Calculations on diethylzinc adsorbed on a full inhibitor layer of butanethiol (bound by BuSH + OH* → C4H9S* + H2O; 3.3 per nm²), less one molecule per cell, on amorphous HfO2 with 6.7×10¹⁴ OH/cm² (surface cell area 1.19 nm², p = 10 Pa) with transition-state theory on ωB97M-V//r2SCAN+rVV10 (remark: not checked against measurements; one patch of a glass that a learned potential made; with estimated vibrations) yield a log10 of the equilibrium fractional coverage by the intact molecule, ignoring reactions (250 °C) of -6.0.
With transition-state theory on r2SCAN+rVV10, we obtain for the reaction MoO2Cl2 → MoO2Cl* + Cl* at a full inhibitor layer of butanethiol (bound by BuSH + OH* → C4H9S* + H2O; 5.7 per nm²), less one molecule per cell, on Co native oxide surface model: wurtzite CoO(0001), 5.7 OH/nm², all bridging (surface cell area 1.40 nm², p = 10 Pa) (remark: not checked against measurements; from a constrained structure, not a true saddle; the top may be a constrained point on the way into the layer; with estimated vibrations) a log10 of the prefactor of the reaction from the adsorbed state in s⁻¹ (400 °C) of 12.2 and a log10 of the rate constant of the reaction from the adsorbed state in s⁻¹ (400 °C) of 9.2.
Calculations on the initial uptake of Si2H6 with no inhibitor on clean Si(100)-p(2×2) with buckled dimers vs. amorphous HfO2 with 6.7 OH/nm² (gas-phase precursor at a pressure of 10 Pa) with transition-state theory on optB88-vdW//r2SCAN+rVV10 (no better than guessing on published processes) (remark: r2SCAN+rVV10 missed its lab check on sticking probabilities; first steps on ideal surfaces, not a film's selectivity; one patch of a glass that a learned potential made; the limits are for a further step that takes 1 s or no time; this approach missed its lab check on selectivity) yield a lower limit of log10 of the uptake rate on bare Si over that on HfO2 (500 °C) of 1.8, a lower limit of log10 of the uptake rate on bare Si over that on HfO2 (600 °C) of 1.5, a upper limit of log10 of the uptake rate on bare Si over that on HfO2 (500 °C) of 3.6 and a upper limit of log10 of the uptake rate on bare Si over that on HfO2 (600 °C) of 3.2.
With transition-state theory on rev-vdW-DF2//r2SCAN+rVV10, we obtain for the reaction O-H* + Co(iPr-amd)2 → O-Co(iPr-amd)* + HiPr-amd (Co(iPr-amd)2 = bis(N,N'-diisopropylacetamidinato)cobalt) on methyl-terminated amorphous SiO2 with residual OH (2.8 Si-CH3 and 1.4 OH per nm²), a model of SiOCH (surface cell area 1.45 nm², p = 10 Pa) (remark: not checked against measurements; one patch of a glass that a learned potential made; the slab may have a lower form) a Arrhenius activation energy of desorption of the gaseous product (250 °C) of 0.85 eV and a log10 of the rate constant of desorption of the gaseous product in s⁻¹ (250 °C) of 11.3.
With transition-state theory on optB88-vdW//r2SCAN+rVV10, we obtain for the reaction [C2H3O2]* + WF6 → F* + [C2H3O2]WF5* at a full inhibitor layer of acetic acid (bound by AcOH → C2H3O2* + ½ H2; 7.4 per nm²) on bare (110) face of tungsten (surface cell area 1.48 nm², p = 10 Pa) (remark: not checked against measurements; a higher saddle may lie on the way; its electronic state is in doubt; the adsorbed precursor is ionized, so this holds only at about one per cell; the product can fall back, so it assumes a further step that takes 1 s; with estimated vibrations) a log10 of the net rate per site in s⁻¹, ignoring competing reactions (250 °C) of -24.0, a log10 of the net rate per site in s⁻¹, ignoring competing reactions (400 °C) of -18.8 and a log10 of the net rate per site in s⁻¹, ignoring competing reactions (550 °C) of -15.6.
With transition-state theory on r2SCAN+rVV10, we obtain for tetrakis(dimethylamido)hafnium adsorbed on a full inhibitor layer of aniline (bound by aniline → C6H6N* + ½ H2; 3.0 per nm²), less one molecule per cell, on bare (111) face of rhodium (surface cell area 0.99 nm², p = 10 Pa) (remark: not checked against measurements; r2SCAN+rVV10's magnetism here may be an artefact; with estimated vibrations) a log10 of the equilibrium fractional coverage by the intact molecule, ignoring reactions (250 °C) of -5.1.
Calculations on the reaction Cu(dmap)2 → Cu(dmap)* + dmap* (Cu(dmap)2 = bis(1-dimethylamino-2-propoxo)copper) on bare (111) face of copper (surface cell area 1.48 nm², p = 10 Pa) with transition-state theory on optB88-vdW//r2SCAN+rVV10 (remark: r2SCAN+rVV10 missed its lab check on sticking probabilities; a higher saddle may lie on the way; a lower, reacted state exists; the product can fall back, so it assumes a further step that takes 1 s) yield a log10 of the net rate per site in s⁻¹, ignoring competing reactions (150 °C) of 3.1, a log10 of the net rate per site in s⁻¹, ignoring competing reactions (250 °C) of 2.4, a log10 of the net rate per site in s⁻¹, ignoring competing reactions (350 °C) of 1.9 and a log10 of the net rate per site in s⁻¹, ignoring competing reactions (450 °C) of 1.6.
Calculations on bis(hexafluoroacetylacetonato)copper adsorbed on bare (0001) face of ruthenium (surface cell area 1.57 nm², p = 10 Pa) with transition-state theory on r2SCAN+rVV10 (remark: crowded by its periodic images; the adsorbed molecule has a nearly broken bond) yield a log10 of the equilibrium fractional coverage by the intact molecule, ignoring reactions (250 °C) of 0.0.